Relaxed structures from a DFT study of Ar on Mo's site at the ⟨100⟩ edge dislocation in Mo (Im-3m)

They can include metastable forms and reference structures, such as a clean host or a free molecule. Learned potentials proposed many of the starting structures, and made any amorphous part.

The defect in the dipole's cell (ArMo587), relaxed in PBEsol with the first 378 atoms held:
588
Lattice="33.1361 0 0 0.0801 30.9729 2.2131 0 0 8.8525" pbc="T T T"
Mo 2.434 0.115 2.214
Mo 15.677 0.063 2.215
Mo 5.752 0.269 2.214
Mo 12.323 0.321 2.215
Mo 9.05 0.395 2.215
Mo 27.247 1.895 2.215
Mo 30.522 2.029 2.214
Mo 17.471 2.063 2.214
Mo 0.67 2.172 2.214
Mo 3.99 2.324 2.214
Mo 14.122 2.3 2.215
Mo 7.349 2.524 2.214
Mo 10.694 2.629 2.215
Mo 22.416 4.029 2.215
Mo 25.617 4.036 2.215
Mo 19.206 4.133 2.215
Mo 28.83 4.128 2.214
Mo 15.973 4.303 2.215
Mo 32.056 4.253 2.214
Mo 2.166 4.386 2.214
Mo 5.458 4.538 2.214
Mo 12.685 4.525 2.216
Mo 8.857 4.796 2.215
Mo 24.039 6.228 2.215
Mo 20.884 6.273 2.215
Mo 27.196 6.273 2.215
Mo 17.724 6.394 2.215
Mo 30.359 6.372 2.214
Mo 0.39 6.494 2.215
Mo 3.573 6.622 2.215
Mo 11.289 6.626 2.218
Mo 14.548 6.554 2.215
Mo 6.757 6.777 2.215
Mo 19.416 8.543 2.215
Mo 22.511 8.459 2.215
Mo 25.614 8.457 2.215
Mo 28.721 8.528 2.214
Mo 31.82 8.642 2.214
Mo 16.344 8.687 2.215
Mo 1.76 8.773 2.214
Mo 13.34 8.846 2.216
Mo 4.787 8.926 2.214
Mo 7.712 9.121 2.216
Mo 10.466 9.086 2.216
Mo 21.018 10.728 2.215
Mo 24.078 10.677 2.214
Mo 27.144 10.715 2.214
Mo 30.202 10.817 2.214
Mo 17.98 10.856 2.215
Mo 0.104 10.951 2.214
Mo 14.979 11.032 2.215
Mo 3.113 11.105 2.214
Mo 12.019 11.245 2.215
Mo 6.087 11.284 2.215
Mo 9.059 11.44 2.216
Mo 31.664 13.139 2.214
Mo 16.539 13.212 2.215
Mo 1.531 13.295 2.214
Mo 13.554 13.409 2.215
Mo 4.524 13.46 2.214
Mo 7.526 13.598 2.215
Mo 10.556 13.59 2.215
Mo 33.128 15.487 2.214
Mo 2.993 15.645 2.214
Mo 15.066 15.583 2.214
Mo 6.005 15.781 2.215
Mo 9.036 15.83 2.215
Mo 12.066 15.757 2.214
Mo 1.456 17.835 2.215
Mo 13.58 17.935 2.214
Mo 4.477 17.969 2.215
Mo 10.555 18.044 2.214
Mo 7.514 18.054 2.215
Mo 2.918 20.157 2.215
Mo 12.102 20.246 2.214
Mo 5.977 20.26 2.215
Mo 9.043 20.297 2.214
Mo 1.3 22.333 2.214
Mo 4.4 22.446 2.214
Mo 7.506 22.517 2.214
Mo 10.61 22.515 2.213
Mo 2.761 24.602 2.214
Mo 5.925 24.702 2.214
Mo 9.081 24.747 2.214
Mo 12.236 24.702 2.214
Mo 1.064 26.721 2.214
Mo 4.29 26.847 2.214
Mo 7.504 26.938 2.214
Mo 10.705 26.945 2.214
Mo 32.45 28.802 2.214
Mo 2.599 28.945 2.214
Mo 5.874 29.08 2.214
Mo 12.366 29.101 2.214
Mo 9.124 29.161 2.214
Mo 30.687 30.859 2.214
Mo 0.778 0.038 4.427
Mo 4.091 0.192 4.427
Mo 13.983 0.196 4.428
Mo 7.407 0.346 4.428
Mo 10.68 0.395 4.428
Mo 19.115 1.961 4.427
Mo 28.881 1.958 4.428
Mo 32.161 2.1 4.427
Mo 2.322 2.247 4.427
Mo 15.801 2.174 4.428
Mo 5.661 2.414 4.427
Mo 12.339 2.514 4.428
Mo 9 2.595 4.428
Mo 24.013 4.018 4.428
Mo 20.811 4.069 4.428
Mo 27.222 4.077 4.428
Mo 17.583 4.215 4.428
Mo 30.44 4.188 4.428
Mo 0.538 4.319 4.428
Mo 14.342 4.405 4.428
Mo 3.791 4.456 4.427
Mo 7.144 4.661 4.428
Mo 10.455 4.899 4.429
Mo 22.459 6.238 4.428
Mo 25.615 6.241 4.428
Mo 19.301 6.326 4.428
Mo 28.774 6.317 4.427
Mo 31.938 6.432 4.428
Mo 16.128 6.475 4.428
Mo 1.97 6.557 4.427
Mo 12.932 6.615 4.43
Mo 5.148 6.69 4.428
Mo 8.415 6.878 4.427
Mo 24.06 8.447 4.428
Mo 20.96 8.493 4.428
Mo 27.167 8.486 4.428
Mo 17.872 8.609 4.428
Mo 30.271 8.582 4.427
Mo 0.225 8.705 4.427
Mo 3.281 8.844 4.428
Mo 14.824 8.769 4.429
Mo 11.86 8.926 4.429
Mo 6.259 9.002 4.428
Mo 9.098 9.301 4.43
Mo 22.546 10.692 4.428
Mo 25.611 10.685 4.427
Mo 19.496 10.786 4.428
Mo 28.675 10.76 4.427
Mo 16.474 10.94 4.428
Mo 31.725 10.88 4.427
Mo 1.613 11.026 4.427
Mo 13.495 11.123 4.428
Mo 4.602 11.191 4.428
Mo 7.555 11.398 4.428
Mo 10.557 11.389 4.429
Mo 18.036 13.118 4.428
Mo 30.156 13.068 4.427
Mo 0.031 13.216 4.427
Mo 15.046 13.31 4.428
Mo 3.028 13.378 4.427
Mo 6.022 13.54 4.428
Mo 12.062 13.508 4.428
Mo 9.043 13.622 4.428
Mo 1.492 15.567 4.427
Mo 4.498 15.715 4.428
Mo 13.567 15.676 4.427
Mo 7.518 15.821 4.428
Mo 10.553 15.811 4.428
Mo 2.965 17.906 4.428
Mo 5.994 18.022 4.428
Mo 12.071 18.002 4.427
Mo 9.035 18.062 4.428
Mo 1.396 20.094 4.428
Mo 4.446 20.214 4.428
Mo 7.51 20.289 4.427
Mo 10.575 20.283 4.427
Mo 2.85 22.392 4.428
Mo 5.954 22.488 4.427
Mo 9.06 22.527 4.427
Mo 12.161 22.481 4.427
Mo 1.182 24.542 4.427
Mo 4.346 24.657 4.427
Mo 7.506 24.734 4.427
Mo 10.661 24.736 4.427
Mo 2.68 26.786 4.427
Mo 5.898 26.898 4.427
Mo 12.31 26.905 4.427
Mo 9.107 26.956 4.427
Mo 0.96 28.874 4.427
Mo 4.24 29.016 4.427
Mo 14.005 29.014 4.428
Mo 7.503 29.132 4.427
Mo 10.745 29.151 4.428
Mo 32.342 30.936 4.427
Mo 2.434 0.115 6.641
Mo 15.677 0.063 6.641
Mo 5.753 0.269 6.64
Mo 12.323 0.321 6.641
Mo 9.05 0.395 6.641
Mo 27.247 1.895 6.641
Mo 30.522 2.029 6.641
Mo 17.471 2.063 6.641
Mo 0.67 2.172 6.641
Mo 3.99 2.324 6.64
Mo 14.122 2.3 6.641
Mo 7.349 2.524 6.641
Mo 10.694 2.629 6.641
Mo 22.416 4.029 6.641
Mo 25.617 4.036 6.641
Mo 19.206 4.133 6.641
Mo 28.83 4.128 6.641
Mo 15.973 4.303 6.641
Mo 32.056 4.253 6.641
Mo 2.166 4.386 6.641
Mo 5.458 4.538 6.64
Mo 12.685 4.525 6.642
Mo 8.857 4.797 6.641
Mo 24.039 6.228 6.641
Mo 20.884 6.273 6.641
Mo 27.196 6.273 6.641
Mo 17.724 6.394 6.641
Mo 30.359 6.372 6.64
Mo 0.39 6.494 6.641
Mo 3.573 6.622 6.641
Mo 11.289 6.626 6.643
Mo 14.548 6.554 6.642
Mo 6.757 6.777 6.641
Mo 19.416 8.543 6.641
Mo 22.511 8.459 6.641
Mo 25.614 8.457 6.641
Mo 28.721 8.528 6.641
Mo 31.82 8.642 6.64
Mo 16.344 8.687 6.642
Mo 1.76 8.773 6.64
Mo 13.34 8.846 6.643
Mo 4.787 8.926 6.641
Mo 7.712 9.121 6.642
Mo 10.466 9.086 6.643
Mo 21.018 10.728 6.641
Mo 24.078 10.677 6.641
Mo 27.144 10.715 6.64
Mo 30.202 10.817 6.64
Mo 17.98 10.856 6.641
Mo 0.104 10.951 6.64
Mo 14.979 11.032 6.641
Mo 3.113 11.105 6.64
Mo 12.019 11.245 6.641
Mo 6.087 11.284 6.641
Mo 9.059 11.44 6.642
Mo 31.664 13.139 6.64
Mo 16.539 13.212 6.641
Mo 1.531 13.295 6.64
Mo 13.554 13.409 6.641
Mo 4.524 13.46 6.64
Mo 7.526 13.598 6.641
Mo 10.556 13.59 6.641
Mo 33.128 15.487 6.64
Mo 2.993 15.645 6.641
Mo 15.066 15.583 6.64
Mo 6.005 15.781 6.641
Mo 9.036 15.83 6.641
Mo 12.066 15.757 6.641
Mo 1.456 17.835 6.641
Mo 13.58 17.935 6.64
Mo 4.477 17.969 6.641
Mo 10.555 18.044 6.64
Mo 7.514 18.054 6.641
Mo 2.918 20.157 6.641
Mo 12.102 20.246 6.64
Mo 5.977 20.26 6.641
Mo 9.043 20.297 6.64
Mo 1.3 22.333 6.641
Mo 4.4 22.446 6.641
Mo 7.506 22.517 6.64
Mo 10.61 22.515 6.64
Mo 2.761 24.602 6.641
Mo 5.925 24.702 6.64
Mo 9.081 24.747 6.64
Mo 12.236 24.702 6.64
Mo 1.064 26.721 6.64
Mo 4.29 26.847 6.64
Mo 7.504 26.938 6.64
Mo 10.705 26.945 6.64
Mo 32.45 28.802 6.641
Mo 2.599 28.945 6.64
Mo 5.874 29.08 6.64
Mo 12.366 29.101 6.641
Mo 9.124 29.161 6.64
Mo 30.687 30.859 6.641
Mo 0.778 0.038 8.854
Mo 4.091 0.192 8.854
Mo 13.983 0.196 8.854
Mo 7.407 0.346 8.854
Mo 10.68 0.395 8.855
Mo 19.115 1.961 8.854
Mo 28.881 1.958 8.855
Mo 32.161 2.1 8.854
Mo 2.322 2.247 8.854
Mo 15.801 2.174 8.855
Mo 5.661 2.414 8.854
Mo 12.339 2.514 8.855
Mo 9 2.595 8.855
Mo 24.013 4.018 8.855
Mo 20.811 4.069 8.854
Mo 27.222 4.077 8.854
Mo 17.583 4.215 8.854
Mo 30.44 4.188 8.854
Mo 0.538 4.319 8.854
Mo 14.341 4.405 8.855
Mo 3.791 4.456 8.854
Mo 7.144 4.661 8.855
Mo 10.456 4.897 8.856
Mo 22.459 6.238 8.855
Mo 25.615 6.241 8.855
Mo 19.301 6.326 8.855
Mo 28.774 6.317 8.854
Mo 31.938 6.432 8.855
Mo 16.128 6.475 8.855
Mo 1.97 6.557 8.854
Mo 12.932 6.615 8.857
Mo 5.148 6.69 8.855
Mo 8.415 6.878 8.854
Mo 24.06 8.447 8.855
Mo 20.96 8.493 8.855
Mo 27.167 8.486 8.854
Mo 17.872 8.609 8.855
Mo 30.271 8.582 8.854
Mo 0.225 8.705 8.854
Mo 3.281 8.844 8.854
Mo 14.824 8.769 8.856
Mo 11.86 8.926 8.856
Mo 6.259 9.002 8.855
Mo 9.098 9.301 8.856
Mo 22.546 10.692 8.854
Mo 25.611 10.685 8.854
Mo 19.496 10.786 8.855
Mo 28.675 10.76 8.854
Mo 16.474 10.94 8.855
Mo 31.725 10.88 8.854
Mo 1.613 11.026 8.854
Mo 13.495 11.123 8.855
Mo 4.602 11.192 8.854
Mo 7.555 11.398 8.854
Mo 10.557 11.389 8.855
Mo 18.036 13.118 8.855
Mo 30.156 13.068 8.854
Mo 0.031 13.216 8.854
Mo 15.046 13.31 8.855
Mo 3.028 13.378 8.854
Mo 6.022 13.54 8.855
Mo 12.062 13.508 8.855
Mo 9.043 13.622 8.855
Mo 1.492 15.567 8.854
Mo 4.498 15.715 8.855
Mo 13.567 15.676 8.854
Mo 7.518 15.821 8.855
Mo 10.553 15.811 8.854
Mo 2.965 17.906 8.854
Mo 5.994 18.022 8.855
Mo 12.071 18.002 8.854
Mo 9.035 18.062 8.854
Mo 1.396 20.094 8.855
Mo 4.446 20.214 8.854
Mo 7.51 20.289 8.854
Mo 10.575 20.283 8.854
Mo 2.85 22.392 8.854
Mo 5.954 22.488 8.854
Mo 9.06 22.527 8.854
Mo 12.161 22.481 8.854
Mo 1.182 24.542 8.854
Mo 4.346 24.657 8.854
Mo 7.506 24.734 8.854
Mo 10.661 24.736 8.853
Mo 2.68 26.786 8.854
Mo 5.898 26.898 8.854
Mo 12.31 26.905 8.854
Mo 9.107 26.956 8.854
Mo 0.96 28.874 8.854
Mo 4.24 29.016 8.854
Mo 14.005 29.014 8.854
Mo 7.503 29.132 8.854
Mo 10.745 29.151 8.854
Mo 32.342 30.936 8.854
Mo 24.004 1.809 2.215
Mo 20.757 1.885 2.214
Mo 22.571 12.927 2.214
Mo 25.611 12.925 2.213
Mo 19.543 13.03 2.216
Mo 28.644 13.01 2.214
Mo 24.092 15.142 2.214
Mo 21.06 15.208 2.209
Mo 27.118 15.211 2.208
Mo 30.126 15.338 2.214
Mo 18.055 15.376 2.216
Mo 22.571 17.368 2.219
Mo 25.593 17.392 2.216
Mo 19.563 17.536 2.213
Mo 28.586 17.535 2.212
Mo 31.584 17.683 2.214
Mo 16.577 17.75 2.214
Mo 24.073 19.539 2.204
Mo 21.09 19.666 2.22
Mo 27.016 19.729 2.213
Mo 18.129 19.917 2.213
Mo 29.995 19.878 2.209
Mo 33.012 20.023 2.215
Mo 15.133 20.112 2.213
Mo 22.644 21.745 2.227
Mo 25.394 21.895 2.244
Mo 19.761 22.081 2.213
Mo 28.32 22.071 2.199
Mo 31.354 22.199 2.213
Mo 16.759 22.276 2.214
Mo 13.701 22.431 2.213
Mo 26.369 24.27 2.217
Mo 29.572 24.348 2.214
Mo 18.553 24.397 2.211
Mo 32.736 24.474 2.216
Mo 15.392 24.579 2.214
Mo 23.833 26.025 2.195
Mo 20.497 26.404 2.217
Mo 27.76 26.453 2.231
Mo 30.978 26.585 2.215
Mo 17.167 26.661 2.213
Mo 13.921 26.842 2.214
Mo 22.372 28.404 2.21
Mo 25.7 28.384 2.212
Mo 19.015 28.667 2.214
Mo 29.173 28.664 2.223
Mo 15.657 28.907 2.214
Mo 24.068 30.562 2.213
Mo 20.786 30.687 2.213
Mo 27.355 30.692 2.221
Mo 17.44 30.908 2.215
Mo 21.727 24.173 2.279
Mo 22.383 1.827 4.428
Mo 25.619 1.827 4.428
Mo 24.091 12.911 4.427
Mo 21.053 12.969 4.428
Mo 27.129 12.961 4.427
Mo 22.575 15.155 4.427
Mo 25.609 15.161 4.427
Mo 19.556 15.281 4.428
Mo 28.623 15.27 4.427
Mo 31.626 15.411 4.427
Mo 16.559 15.479 4.427
Mo 21.059 17.437 4.427
Mo 24.081 17.356 4.427
Mo 27.096 17.453 4.427
Mo 18.069 17.641 4.427
Mo 30.086 17.608 4.428
Mo 33.086 17.76 4.428
Mo 15.081 17.851 4.427
Mo 22.57 19.559 4.427
Mo 25.55 19.603 4.427
Mo 19.614 19.806 4.427
Mo 28.503 19.8 4.428
Mo 16.635 20.021 4.427
Mo 31.499 19.951 4.428
Mo 13.621 20.187 4.427
Mo 24.012 21.741 4.427
Mo 21.231 21.937 4.427
Mo 26.836 22.005 4.427
Mo 29.822 22.129 4.428
Mo 18.277 22.178 4.425
Mo 32.888 22.266 4.428
Mo 15.239 22.361 4.427
Mo 24.682 24.247 4.426
Mo 20.163 24.286 4.426
Mo 27.98 24.293 4.427
Mo 31.157 24.412 4.428
Mo 16.992 24.492 4.427
Mo 13.82 24.649 4.427
Mo 22.288 26.236 4.425
Mo 26.034 26.361 4.427
Mo 29.372 26.523 4.427
Mo 18.826 26.552 4.426
Mo 32.597 26.653 4.427
Mo 15.544 26.759 4.427
Mo 24.064 28.326 4.427
Mo 20.717 28.524 4.427
Mo 27.481 28.561 4.428
Mo 30.818 28.733 4.428
Mo 17.332 28.793 4.427
Mo 22.438 30.598 4.427
Mo 25.707 30.593 4.427
Mo 19.123 30.792 4.427
Mo 29.022 30.784 4.428
Mo 24.005 1.808 6.641
Mo 20.758 1.887 6.641
Mo 22.571 12.927 6.641
Mo 25.611 12.925 6.641
Mo 19.542 13.03 6.64
Mo 28.644 13.01 6.639
Mo 24.092 15.142 6.64
Mo 21.06 15.208 6.645
Mo 27.118 15.211 6.646
Mo 30.126 15.338 6.64
Mo 18.055 15.376 6.639
Mo 22.57 17.368 6.635
Mo 25.593 17.392 6.639
Mo 19.563 17.536 6.642
Mo 28.586 17.535 6.643
Mo 31.584 17.683 6.641
Mo 16.577 17.75 6.64
Mo 21.09 19.665 6.634
Mo 27.016 19.729 6.641
Mo 18.129 19.917 6.64
Mo 29.995 19.878 6.645
Mo 33.012 20.023 6.641
Mo 15.133 20.112 6.64
Mo 22.644 21.743 6.626
Mo 25.393 21.897 6.611
Mo 19.76 22.082 6.639
Mo 31.354 22.199 6.642
Mo 16.759 22.276 6.639
Mo 13.701 22.43 6.64
Mo 21.731 24.174 6.572
Mo 26.37 24.271 6.634
Mo 29.572 24.348 6.639
Mo 18.553 24.397 6.642
Mo 32.736 24.474 6.639
Mo 15.392 24.579 6.639
Mo 20.497 26.404 6.636
Mo 27.761 26.454 6.623
Mo 30.978 26.585 6.64
Mo 17.167 26.661 6.641
Mo 13.921 26.841 6.641
Mo 22.373 28.405 6.644
Mo 25.701 28.384 6.642
Mo 19.014 28.667 6.639
Mo 29.173 28.665 6.632
Mo 15.657 28.906 6.641
Mo 24.068 30.562 6.641
Mo 20.787 30.687 6.64
Mo 27.354 30.692 6.635
Mo 17.44 30.909 6.639
Mo 24.073 19.539 6.65
Mo 28.32 22.071 6.655
Mo 23.832 26.023 6.659
Mo 24.875 24.555 8.846
Mo 22.383 1.827 8.853
Mo 25.619 1.828 8.853
Mo 24.091 12.914 8.853
Mo 21.053 12.967 8.854
Mo 27.129 12.96 8.853
Mo 22.576 15.161 8.854
Mo 25.608 15.165 8.853
Mo 19.554 15.279 8.854
Mo 28.624 15.269 8.853
Mo 31.628 15.41 8.853
Mo 16.557 15.48 8.854
Mo 21.07 17.449 8.854
Mo 24.087 17.357 8.853
Mo 27.081 17.479 8.853
Mo 18.074 17.636 8.853
Mo 30.08 17.607 8.854
Mo 33.083 17.762 8.854
Mo 15.082 17.851 8.853
Mo 22.576 19.556 8.853
Mo 25.51 19.67 8.853
Mo 19.611 19.801 8.853
Mo 28.493 19.799 8.854
Mo 16.637 20.022 8.853
Mo 31.496 19.951 8.854
Mo 13.621 20.186 8.853
Mo 21.192 21.896 8.853
Mo 26.772 22.013 8.853
Mo 29.803 22.13 8.853
Mo 18.278 22.17 8.852
Mo 32.885 22.264 8.854
Mo 15.239 22.363 8.853
Ar 23.578 22.494 8.856
Mo 20.176 24.286 8.852
Mo 28.017 24.297 8.853
Mo 31.163 24.41 8.854
Mo 16.993 24.491 8.853
Mo 13.821 24.649 8.853
Mo 22.198 26.2 8.852
Mo 18.822 26.547 8.853
Mo 26.184 26.491 8.852
Mo 29.384 26.526 8.854
Mo 32.6 26.652 8.853
Mo 15.544 26.758 8.854
Mo 24.033 28.321 8.853
Mo 20.704 28.523 8.853
Mo 27.577 28.614 8.854
Mo 30.834 28.734 8.854
Mo 17.332 28.793 8.854
Mo 22.439 30.594 8.854
Mo 25.707 30.59 8.854
Mo 19.122 30.794 8.853
Mo 29.039 30.795 8.854
